Measurements on CaTiO3 (Pnma) find a smallest direct gap of 3.5 eV (orthorhombic perovskite, Gamma-Gamma, approximate). Calculations on orthorhombic CaTiO3 (Pnma) with HSE06 hybrid DFT yield a theoretical minimum direct energy gap of 3.92 eV.
Calculations on trigonal MoSiP3 (#164) with HSE06 hybrid DFT yield a theoretical minimum direct energy gap of 1.13 eV.
When AgNO3 (Pbca) is measured, the density is 4.352 g/cm³ (given as specific gravity). With HSE06+D3, we obtain for orthorhombic silver(I) nitrate (#19) a theoretical minimum direct energy gap of 4.35 eV, a theoretical density of 4.32 g/cm3 and an E_hull (compound itself excluded from the hull) of 12 meV atom⁻¹.
Calculations on orthorhombic aluminum molybdate with HSE06 hybrid DFT yield a theoretical minimum direct energy gap of 5.34 eV and a theoretical band gap with SOC of 5.28 eV.